Within PBEsol ΔSCF on r2SCAN+rVV10 geometries, an N atom (in C4H12NOSi; bonded to 2 C and Si; accepting an H bond from O) of the adsorbed product of the step O-SiH2(NEt2)* + N2O → O-SiH(NEt2)(OH)* + N2 (earlier: SiH2(NEt2)2 binds at O-H and loses NEt2 as HNEt2) on (101) surface of α-cristobalite SiO$_{2}$ with a single-silanol density of 4.9 nm⁻² (adsorbate coverage of 0.61 per nm²) (remark: not checked against measurements; the product may have lower forms) is found to have a core-level N 1s binding-energy shift (relative to N bonded to 2 C and Si in gaseous SiH2(NEt2)2) of 0.46 eV.
Within r2SCAN+rVV10, Hf$_{0.5}$Zr$_{0.5}$O$_{2}$ (Pca2₁) ((101) thin film under -3% biaxial strain, one quasirandom Hf$_{16}$Zr$_{16}$O$_{64}$ supercell) is found to have a mean Bader charge of Hf of 2.72 e, a mean Bader charge of Zr of 2.68 e and a mean Bader charge of O of -1.35 e.
An In atom (neighbours O at 2.02, 2.10, 2.13, 2.14 and 2.40 Å; nearest metal Zn at 2.90 Å; 2.48 Å from the defect) at an O vacancy (charge +1; the missing O was bonded to 2 In and 1 Zn; nearest metals Zn at 1.9 Å, In at 2.2 Å, In at 2.5 Å, Zn at 2.8 Å and Zn at 3.1 Å) in melt-quenched amorphous InGaZnO$_{4}$ (quench rate 270 K/ps) was studied in HSE06 on r2SCAN geometries (remark: not checked against measurements; a learned potential made the glass; this method's Ga and In couplings were 30 to 70% too small in two measured radicals; the isotropic part lacks core polarization; this form is never the stable one in HSE06), where its isotropic ¹¹⁵In hyperfine coupling equals 45.7 MHz, its principal ¹¹⁵In hyperfine value (smallest in size) equals 44.0 MHz, its principal ¹¹⁵In hyperfine value (middle in size) equals 44.8 MHz and its principal ¹¹⁵In hyperfine value (largest in size) equals 48.3 MHz.
Within LAK, a stack of orthorhombic Hf0.5Zr0.5O2 between W(001) electrodes with 6.0 more O per nm² (interface 2) (remark: one small model of the interface; the same calculation in HSE06 failed its lab check on electron barriers) is found to have a hole barrier from the Fermi level to the oxide's VBM of 2.84 eV.
Within ωB97M-V//ωB97X-D3(BJ), the gas-phase abstraction Ru(EtCp)(dmpd) + CH3 → Ru(CH3C(CH2)CHC(CH2)CH2)(EtCp) + CH4 (dmpd: 2,4-dimethylpentadienyl) is found to have a Eckart tunneling factor at the highest transition state (100 °C) of 9.8, a Eckart tunneling factor at the highest transition state (200 °C) of 3.7, a Eckart tunneling factor at the highest transition state (300 °C) of 2.4 and a Eckart tunneling factor at the highest transition state (400 °C) of 1.9.
Within r2SCAN, a Ga atom (bonded to 4 O; 3.80 Å from the defect) at interstitial H (charge +1; as a hydroxyl; nearest metals Ga at 2.4 Å, Ga at 2.4 Å, Ga at 2.9 Å, Ga at 3.1 Å and Ga at 3.7 Å) in a-GaZnO (Ga:Zn = 1:1) (remark: not checked against measurements; a learned potential made the glass; without the cell's charged background, about 0.2 eV higher per unit of positive charge; with the core hole its sign may differ) is found to have an initial-state Ga 1s binding-energy shift (relative to its element's mean in the defect-free film) of 0.45 eV and an initial-state Ga 1s binding-energy shift (relative to the same atom without the defect) of 0.06 eV.
A surface O atom (bonded to H and 3 Al; donating an H bond to O; 2.9 Å below the surface's top heavy atom) of amorphous Al$_{2}$O$_{3}$ with a surface OH density of 7.2 nm⁻² was studied in r2SCAN+rVV10 (remark: one small patch, and a learned potential made the glass; the surface is metastable, as it has a lower form), where its bond length O-H equals 1.05 Å, its shortest bond length O-Al equals 1.82 Å, its longest bond length O-Al equals 2.17 Å and its hydrogen-bond length from H to its acceptor (donated to O) equals 1.47 Å.
The band of the antisymmetric Si-N stretch of NH bonded to two Si (one mode per cell) at the reacting site before the step N-H* + Hf(NMe2)4 → N-Hf(NMe2)3* + HNMe2 on NH$_{2}$/NH-terminated β-Si$_{3}$N$_{4}$(0001) (6.0 NH$_{2}$ nm⁻², 6.0 NH nm⁻²) (cell area 1.5 nm²) was studied in PBEsol (remark: such values missed their lab check in r2SCAN+rVV10; less sure, as it couples to atoms that were held), where its harmonic wavenumber equals 930 cm-1.
Within r2SCAN, Mo (Im$\bar{3}$m) (under hydrostatic tension) (remark: past the first instability in r2SCAN) is found to have a strain energy (at 18% mean linear strain) of 2238.7 meV/atom and a strain energy (at 20% mean linear strain) of 2607.8 meV/atom.
a free-standing (-101) film of 8 cation layers cut from monoclinic (P21/c) HfO2 (with 3 H2O taken up on each face per 35 Å² cell) was studied in one-shot HSE06 on r2SCAN+rVV10 orbitals and geometries (remark: the same calculation in r2SCAN+rVV10 missed its lab check), where its surface energy (mean of both faces, relative to the crystal and free H2O at 0 K) equals -0.18 J/m² and its energy change from the bare film (per H2O taken up, negative if favorable) equals -1.196 eV.
Within transition-state theory on r2SCAN+rVV10, one NO molecule in amorphous phosphosilicate with a 1:8 phosphorus-to-silicon atom ratio (represented by Si$_{32}$P$_{4}$O$_{74}$) (bottleneck geometry for a single cell: centre to nearest atom of the empty glass 2.04 Å, ring composition 9 Si, 1 P and 10 O, shortest guest–glass separation N···O 2.55 Å) (remark: not checked against measurements; the glass is a bond-switching model; the search can miss sites where the gas takes an electron or reacts; uncertain by an order of magnitude or more; a real film may be far more permeable) is found to have a log10 of the permeability in mol/(m s Pa) (that cell's, dilute gas, 25 °C) of -25.1, a log10 of the permeability in mol/(m s Pa) (that cell's, dilute gas, 200 °C) of -21.6, a log10 of the permeability in mol/(m s Pa) (that cell's, dilute gas, 400 °C) of -19.8 and a log10 of the permeability in mol/(m s Pa) (that cell's, dilute gas, 900 °C) of -17.8.
Within r2SCAN+rVV10//rev-vdW-DF2, the surface reaction CH$_{3}$CO_ads → CH$_{3}$C_ads + O_ads on single-crystal Ni(111) (remark: not checked against measurements) is found to have a reaction energy (each species adsorbed separately) of -0.54 eV.
Within r2SCAN, a Σ = 13, (510)[001] symmetrical tilt boundary in f.c.c. Rh (remark: not checked against measurements) is found to have a work of separation of 3.97 J/m².
zinc blende AlN with Ca on 25% of the cation sites and Ti on 25% of the cation sites (stress-free, one quasi-random Al24Ca12Ti12N48 cell) was studied in LDA (remark: not checked against measurements), where its lattice constant a equals 4.589 Å.
Within HSE06, the Te–vacancy pair (Te$_{\mathrm{Si}}$–V$_{\mathrm{Si}}$) in diamond cubic Si (Fd$\bar{3}$m) (charge -1, spin 1/2, about Cs symmetry, nucleus: Te with 3 Si at 2.62 to 2.64 Å, part of the defect, 3.32 Å from the atom with the most spin) is found to have a net spin on the atom (in its Voronoi cell) of 0.017 electrons, a net s spin on the atom (in its PAW sphere) of -0.001 electrons, a net p spin on the atom (in its PAW sphere) of -0.012 electrons and a net d spin on the atom (in its PAW sphere) of 0.012 electrons.
CH$_{2}$NH$_{2}$(ads) → CH$_{2}$NH(ads) + H(ads) on Si-terminated TaSi$_{2}$(10$\bar{1}$2) was studied in harmonic transition-state theory on rev-vdW-DF2 (remark: this method missed its lab check on barriers; the surface itself rearranges), where its log10 of the backward rate constant in s⁻¹ (300 °C, per site at unit coverages) equals 2.5.
O at the asymmetric 22° grain boundary (10 -9 -1 7)/(5 -11 6 7) in hcp Ru (lowest arrangement found, 3.37 solute atoms per nm²) was studied in PBEsol + Landauer transport (remark: the same calculation in r2SCAN missed its lab check on pure metals' clean boundaries; a lower structure may exist), where its specific resistance added to the clean boundary's equals 0.128 fΩ m², its specific resistance equals 0.796 fΩ m², its mean electron reflection probability (incident from the (10 -9 -1 7) grain) equals 55.2 %, its mean electron reflection probability (incident from the (5 -11 6 7) grain) equals 56.2 % and its Landauer conductance per area equals 0.7001 ×10¹⁵ S/m².
An O atom (neighbours Ga at 1.90 Å (which has 5 O), Zn at 1.91 Å (4 O), Zn at 2.12 Å (5 O), In at 2.16 Å (6 O)) in amorphous phase of In-Ga-Zn-O with 3:1:1 cation stoichiometry (sample 1, generated by quenching, no defect introduced, smeared by 1 eV, energy axis anchored to the peak position measured for ZnO) was studied in LAK with a full core hole on r2SCAN geometries (remark: not checked against measurements; a learned potential made the glass), where its peak cross-section of the O K-edge absorption (1st of 2 peaks) equals 1.29 Mb and its peak cross-section of the O K-edge absorption (2nd of 2 peaks) equals 0.61 Mb.
Within scalar-relativistic r2SCAN, an isolated neutral Si–Tl atom pair (ΔE = E$_{pair}$ − ΣE_atom, lowest electronic state identified) (remark: not checked against measurements; lacks spin-orbit coupling, which matters here) is found to have an interaction energy (1 Å apart) of 136.2 eV, an interaction energy (1.1 Å apart) of 86.83 eV, an interaction energy (1.2 Å apart) of 56.26 eV, an interaction energy (1.3 Å apart) of 36.78 eV, an interaction energy (1.4 Å apart) of 24.03 eV and an interaction energy (1.5 Å apart) of 15.51 eV.
*CHCHCCHCHO + *O → *CHCHCCHCO + *OH on Cu(111) was studied in harmonic transition-state theory on optB88-vdW//rev-vdW-DF2 (remark: the same calculation in rev-vdW-DF2 missed its lab check on barriers), where its log10 of the forward rate constant in s⁻¹ (200 °C, per site at unit coverages) equals 2.1, its log10 of the forward rate constant in s⁻¹ (300 °C, per site at unit coverages) equals 4.0, its log10 of the forward rate constant in s⁻¹ (400 °C, per site at unit coverages) equals 5.4 and its log10 of the backward rate constant in s⁻¹ (300 °C, per site at unit coverages) equals 2.7.
N(ads) on bare Pt(111), atomic adsorption (0.94 adsorbates per nm²) was studied in RPBE, where its shortest bond from adsorbate N to surface Pt equals 1.95 Å.
polar orthorhombic (Pca21) HfO$_{2}$ with La on 6.25% of the cation sites and Nb on 6.25% of the cation sites (at zero stress, one Hf$_{28}$La$_{2}$Nb$_{2}$O$_{64}$ SQS realization, spatially uniform switching, roles of polar and spacer layers exchanged) was studied in r2SCAN (remark: the same calculation in r2SCAN+rVV10 missed its lab check; another path to the same state is lower; real films switch at far lower fields), where its intrinsic coercive field from the path's steepest slope (forward) equals 12.6 MV/cm and its intrinsic coercive field from the path's steepest slope (backward) equals 13.5 MV/cm.
Within r2SCAN, an O atom (bonded to 1 In and 3 Zn; 2.89 Å from the defect) at interstitial H (charge -1; as H on metal; nearest metals Zn at 1.7 Å, In at 1.8 Å, In at 3.1 Å, Zn at 3.1 Å and In at 3.3 Å) in amorphous In-Zn oxide (In:Zn = 1:1) (remark: such values missed their lab check; a learned potential made the glass; usually not the lowest form at this charge; includes a lasting rearrangement of the glass) is found to have a quadrupole coupling C_Q of ¹⁷O of 2.91 MHz and a field-gradient asymmetry η of 0.22.
the aqueous cleavage of the Al-O bond of Al(OH)2(H2O)-OAl(OH)2(H2O) (a cluster model of Al2O3) by water (3 further explicit waters, in pure water, hydrolysis) was studied in ωB97M-V/C-PCM//B3LYP-D4 (remark: this method missed its lab check; the change with temperature is unreliable; the metal has fewer neighbors than in many solids, so may react far more easily than its film; the metal may hold too few waters; ωB97M-V's barriers on metals are below measured ones; forms with a further bridge, which can be much lower, were left out), where its log10 of the Eyring rate per bond in s⁻¹ (80 °C, in pure water) equals 8.3 and its log10 of the Eyring rate per bond in s⁻¹ (160 °C, in pure water) equals 8.4.
A pair made of a Sc atom occupying a Ga lattice site and a Ga vacancy (Sc$_{\mathrm{Ga}}$–V$_{\mathrm{Ga}}$) in hexagonal GaN (net spin moment: 2 μB for charge +1, 3 μB for charge 0) was studied in HSE06 (remark: may be a broken-symmetry spin state; the spin is unsure; the pair isn't bound at some charges), where its transition level above valence band (+1/0) equals 0.56 eV and its transition level below conduction band (+1/0) equals 2.65 eV.
An interstitial H atom (H$_{\mathrm{i}}$) in hexagonal BN (q = 0, S = 1/2, nearly C_3v, lattice parameters fixed at experimental values) was studied in DD-PBE0 on HSE06 geometries (remark: this charge is never the stable one), where its net spin on all the B atoms equals 0.08 electrons, its net spin on all the H atoms equals 0.44 electrons and its net spin on all the N atoms equals 0.48 electrons.
Within a collision-limit estimate on ωB97M-V//PBE0-D3(BJ), the gas-phase reaction Ti(SiH3)(OMe)3 → Ti(OMe)3 + SiH3 (remark: not checked against measurements) is found to have a log10 of an upper bound on the high-pressure rate constant in s⁻¹ (200 °C) of -1.3, a log10 of an upper bound on the high-pressure rate constant in s⁻¹ (300 °C) of 2.4 and a log10 of an upper bound on the high-pressure rate constant in s⁻¹ (400 °C) of 5.0.
4H-SiC (polytype 4H, h site of the Si sublattice) was studied in r2SCAN, where its on-site force constant of Si (softest direction) equals 25.7 eV/Å², its on-site force constant of Si (intermediate direction) equals 26.5 eV/Å² and its on-site force constant of Si (stiffest direction) equals 26.5 eV/Å².
An O atom (neighbours Zn at 1.92 Å (which has 5 O), In at 2.01 Å (4 O), In at 2.02 Å (5 O); 3.02 Å from the defect) at an O vacancy (charge +1; the missing O was bonded to 2 In and 1 Zn; nearest metals In at 2.0 Å, In at 2.1 Å, Zn at 2.3 Å, Zn at 2.9 Å and Ga at 3.6 Å) in amorphous phase of In-Ga-Zn-O with 2:1:2 cation stoichiometry was studied in HSE06 on r2SCAN geometries (remark: a learned potential made the glass; it may ionize in a larger cell; this form is never the stable one in HSE06), where its net s spin on the atom (in its PAW sphere) equals 0.005 electrons and its net p spin on the atom (in its PAW sphere) equals 0.034 electrons.
Within r2SCAN, wurtzite-type AlN with yttrium substituted on 8.33% of the cation sites (zero stress, single Al$_{44}$Y$_{4}$N$_{48}$ SQS, monodomain state) (remark: not checked against measurements) is found to have a piezoelectric constant e33 of 1.66 C/m², a piezoelectric constant e31 of -0.64 C/m², a piezoelectric constant e15 of -0.33 C/m² and a piezoelectric constant e31,f of a clamped film of -1.21 C/m².
the aqueous cleavage of the Ge-H bond of GeH2(GeH3)-H (a cluster model of germanium) by OH⁻ (3 further explicit waters, etchant at 1 mol/L, direct path with no adduct) was studied in ωB97M-V/SMD//B3LYP-D4 (remark: this method missed its lab check; rough, as its top isn't a saddle; ωB97M-V's barriers for Ge and SiGe are far above those from measured etch rates), where its Gibbs energy barrier at 25 °C (largest rise from the reactants or any minimum reached first) equals 124.3 kJ/mol, its log10 of the Eyring rate per bond in s⁻¹ (25 °C, 1 mol/L of etchant) equals -9.0 and its log10 of the second-order Eyring rate constant per bond in L mol⁻¹ s⁻¹ (25 °C, dilute limit) equals -9.0.
Within r2SCAN on r2SCAN+rVV10 geometries, a C atom (in C7H7O; bonded to 3 C) of reacted benzaldehyde (turned into C7H7O (with H from the slab, on Si)) on Si$_{0.5}$Ge$_{0.5}$(100)(2×1) surface with one hydrogen atom bonded to each end of every dimer (adsorbate coverage of 0.82 per nm²) (remark: one random arrangement of the alloy; other products may be lower) is found to have a Bader charge of C (ground state) of -0.04 e, a Bader charge of C (with the core hole, counting its charge) of -1.23 e and an adsorbate's gain of Bader electrons with the core hole (which overstates the charge transfer) of 0.11.